First-principles data

Q: What does HSE06 give for the neutral N vacancy in CuIrCa2N (space group P4/mmm, tetragonal) (supercell of 30 atoms)?
A: The density of states within about 0.4 eV of the Fermi level is 0.289 states/eV per atom.

Q: What does HSE06 give for a Se-for-O substitution (site 2 of 3) in Sn5O6 (space group P2_1/c, monoclinic) (on 1 of 24 sublattice sites) (remark: doubtful: it includes the strain energy of another functional's geometry)?
A: The substitution energy is 3.0 eV.

Q: What does r2SCAN give for the (001) surface of Au8V (space group I4/mmm, tetragonal) (d_slab = 8.0 Å) (remark: not the ground state)?
A: The net magnetic moment is 0.4 μB/atom.

Task: estimate the PBEsol result for a neutral Tl-on-Os antisite defect in TlOsO3 (space group R-3, rhombohedral) (supercell of 40 atoms) (remark: doubtful: the moment doesn't fit the electron count, so bands are partly filled on this k-mesh).
Answer: net spin moment of the cell 0.827 μB and largest spin moment on one atom 0.273 μB

Task: estimate the HSE06 result for the (001) surface of scheelite-type RbO4I (d_slab = 6.5 Å).
Answer: mean distance to the nearest neighbour 1.965 Å, distance between the film's outermost nuclei 5.154 Å and shortest distance between two atoms 1.756 Å

Q: What does r2SCAN give for Mn substituting for Sn in Pd5SnSe (space group P4/mmm) (1 in 4)?
A: The density of states within about 0.4 eV of the Fermi level is 0.490 states/eV per atom, the spin polarisation near the Fermi level is -0.91 %, the net spin moment of the cell is 4.956 μB and the largest spin moment on one atom is 4.439 μB.

Task: estimate the HSE06 result for the neutral Ta vacancy in Ta2Ba2O7 (space group C2/m, monoclinic) (supercell of 33 atoms).
Answer: calculated widest gap near the Fermi level 3.373 eV, calculated gap between filled and empty levels 3.373 eV, net spin moment of the cell 1 μB and largest spin moment on one atom 0.353 μB

Q: What does PBEsol give for Hg2Zn2Cd2S3Se3 (space group Cm, monoclinic)?
A: The median energy of the optical transitions is 4.314 eV and the energy of mixing from Cd2Hg4S3Se3 and Cd2Zn4S3Se3 in the Cm structure is 12.44 meV/atom.

Task: estimate the PBEsol result for TcCsCl6 (space group R-3m, rhombohedral).
Answer: density of states within about 0.4 eV of the Fermi level 0.865 states/eV per atom

Task: estimate the LDA result for the (10-10) surface of Zr2N (space group P-3m1, trigonal) (d_slab = 14.1 Å) (remark: doubtful: it includes the strain energy of another functional's geometry).
Answer: surface energy 2.7 J/m2

Q: What does optB86b-vdW give for Sn6InNi4 (space group I-42m, tetragonal) (remark: doubtful: it includes the strain energy of another functional's geometry)?
A: The formation energy is -0.1 eV/atom.

Task: estimate the PBEsol result for a Zr-for-Sc substitution (10-fold site) in Zn5PdSc2 (space group P2_1/m, monoclinic) (on 1 of 8 sublattice sites).
Answer: density of states within about 0.4 eV of the Fermi level 0.462 states/eV per atom